Sr2NbSnO6 (P4/mmm) by GGA-PBEsol -> average DOS within approximately ±0.2 eV of the Fermi level 0.406 states/eV per atom
LuTaO4 (lutetium tantalate) (Cmmm, No. 65) by r²SCAN -> theoretical band-gap energy 3.16 eV
K2Na2OI2 (I4/mmm, No. 139) by GGA-PBEsol -> theoretical band-gap energy 1.42 eV
CuAuAg6In4 (Cm, No. 8) by PET-OMat-S (machine-learned potential) -> atomic volume 19.0 Å^3/atom
SrLaGaO4 (strontium lanthanum gallate) (I4mm, No. 107), -1.5% equibiaxial strain in (110) by PBE+D3 (remark: doubtful) -> hole eff. mass (directional harmonic avg.) 2.267 m₀
Sn2SSe (R-3m, No. 166) by PET-MAD-S 1.6 (machine-learned potential) -> atomic volume 26.0 Å^3/atom
Pb2HfZrO6 (P4/mmm, No. 123), at p = 8 GPa by LDA -> unit-cell parameter a 4.042 Å, c-axis length 8.087 Å, crystal density 9.803 g cm⁻³, ⟨d_NN⟩ 2.184 Å, distance from zirconium to the closest atom in its first coordination shell 2.021 Å, largest Zr–ligand distance in the first coordination shell 2.035 Å
SrY2CoO5 (Immm, No. 71), -2.4% equibiaxial strain in (001) by GGA-PBEsol (remark: doubtful: the k-mesh, or the interpolation on it, may be too coarse) -> total magnetic moment per atom 0.24 μ_B/atom
MnFe5Se6 (P-3m1, No. 164) by MACE-MPA-0 (machine-learned potential) (remark: without LO-TO splitting) -> highest Γ-point phonon frequency 167 cm⁻¹
P4SeS5 (Cm, No. 8), at p = 1 GPa by PET-MAD-S 1.6+D3(BJ) (machine-learned potential) -> atomic volume 19.7 Å^3/atom
CoPtNi2 (C2/m, No. 12) by EAM (force field) -> B_0 200 GPa
ZnSiO3 (zinc metasilicate) (C2/m, No. 12), -2.25% [010] uniaxial strain by PW91 -> electron effective mass m* 0.32 m₀
NaAuRe2O8 (I-4, No. 82), using the CuAuRe2O8 cell parameters by HSE06 -> theoretical direct gap E_g,dir 2.331 eV
NbTa2O6 (P-3m1), +2.4% biaxial strain in the (0001) plane by CHGNet 0.3.0 (machine-learned potential) -> atomic volume 10.7 Å^3/atom
NiAuPd2In2 (P3m1, No. 156) by BLYP -> atomic volume 18.0 Å^3/atom
Be12Hf (I4/mmm) by PET-OMat-S (machine-learned potential) -> atomic volume 9.0 Å^3/atom